Computed values

formula  space group  system  theory  remark  result
Al1 As1 Ge1 Sr2  P2<sub>1</sub>/m, monoclinic  -  OFR2  doubtful: the gap is so narrow that the bands may be inverted  electron effective mass 0.41 m_e
Ge3 Ni6 Si1 Ti1  P-6m2, hexagonal  -  r²SCAN  -  calculated band gap 0.00 eV
Al2 Ca1 Pt3  P6/mmm, hexagonal  Ca<sub>i</sub><sup>×</sup>, 36 atoms per supercell  HSE  -  density of states within about 0.4 eV of the Fermi level 0.239 states/eV per atom
C2 Hf5 N4 Ti1  P-3m1, trigonal  Ti<sub>Hf</sub><sup>×</sup> (site 2 of 3), 36 atoms per supercell  r²SCAN  -  density of states within about 0.4 eV of the Fermi level 0.270 states/eV per atom
Al4 Pd1 Si1  R-3m, rhombohedral  -  PET-OMat-S (machine-learned potential)  -  volume 17.8 Å³/atom
Ge2 N2 O1  Cmc2<sub>1</sub>, orthorhombic  Au<sub>Ge</sub>, 1 out of 12  HISS  doubtful: the cell isn't fully relaxed  calculated widest gap near the Fermi level 2.599 eV; calculated gap between filled and empty levels 2.599 eV; net spin moment of the cell 1 μB; largest spin moment on one atom 0.637 μB
Ca1 F8 Li1 U1  I-4, tetragonal  Ti<sub>U</sub>, 1 out of 4  GGA-PBEsol  -  lattice constant a 5.182 Å; lattice constant c 10.67 Å; mean distance from the doped site to its 8 nearest neighbours 2.017 Å; change in volume per atom -4.032 %
IrF4  Fdd2  (010) surface, 14.3 Å film  GGA-PBEsol  -  electron affinity 7.20 eV
Co3 Fe1 Ni8  P-31m, trigonal  -  HSE12s  -  volume 12.6 Å³/atom
Ag1 In5 Y1  P4/mmm, tetragonal  Al<sub>In</sub> (12-fold site), 10% Al doping  r²SCAN  -  density of states within about 0.4 eV of the Fermi level 0.373 states/eV per atom
Ag2 Rb2 S2 Se2 Zr1  C2, monoclinic  Ta<sub>Zr</sub>, 1 out of 4  r2SCAN+SOC  doubtful: it includes the strain energy of another functional's geometry  substitution energy 2.85 eV
F5 Mn1 Mo1  C2/c, monoclinic  V<sub>F</sub><sup>×</sup> (site 2 of 3), 28 atoms per supercell  PBE0  -  calculated widest gap near the Fermi level 2.927 eV; calculated gap between filled and empty levels 2.927 eV; net spin moment of the cell 7 μB; largest spin moment on one atom 4.642 μB
CrTiZrN3  I4mm  -  HSE  -  density of states within about 0.4 eV of the Fermi level 0.263 states/eV per atom; spin polarisation near the Fermi level -7.24 %; largest spin moment on one atom 2.827 μB
Mg2CdZnS4  P3m1  neutral S vacancy (site 4 of 8), 48-atom cell  DD-r2SCANH  -  calculated widest gap near the Fermi level 3.044 eV; calculated gap between filled and empty levels 3.044 eV
(10-11)-oriented calcium tin oxide surface  R-3, rhombohedral  slab thickness = 9.1 Å  r2SCAN+rVV10+SOC  -  electron affinity 2.46 eV
(100)-oriented Na2 O4 P1 Tl1 surface  I-42m, tetragonal  slab thickness = 8.4 Å  HSE  -  calculated band gap 3.20 eV
Al1 Mo2 Rh1  P4/mmm, tetragonal  -  GGA-PBEsol  -  volume 14.6 Å³/atom
tantalum diselenide  -  Cl<sub>Se</sub> in a sheet, 1 out of 24  HSE  doubtful  work function 5.48 eV
Sr3Ti2RuO9  Cmmm  V substituting for Ti, 1 in 4  DFT-LDA  doubtful: it includes the strain energy of another functional's geometry  substitution energy 1.75 eV
C3 Hf5 N3 Zr1  P3m1, trigonal  V<sub>Hf</sub><sup>×</sup> (site 1 of 5), 36-atom cell, μ<sub>i</sub> = μ<sub>i</sub>(pure element)  r²SCAN  -  formation energy 5.58 eV
(110)-oriented O4 Sc4 Se4 Ti1 surface  C2/m, monoclinic  slab thickness = 10.1 Å  r²SCAN  -  ionization potential 5.78 eV
(110)-oriented Ni4 Pd1 Sc5 surface  P4/mmm, tetragonal  slab thickness = 6.7 Å  AM05  -  work function 3.01 eV
Ca2 Ge1 Se4 Sn1  P2/m, monoclinic  V<sub>Se</sub><sup>×</sup> (next to 3 Ca, 1 Ge and 2 Sn), 32 atoms per supercell  r²SCAN  -  calculated widest gap near the Fermi level 1.176 eV; calculated gap between filled and empty levels 1.176 eV
(110)-oriented Co1 Ge2 Ir1 surface  Fm-3m, cubic  slab thickness = 4.2 Å  optB86b-vdW+SOC  doubtful: it includes the strain energy of another functional's geometry  surface energy 1.03 J/m2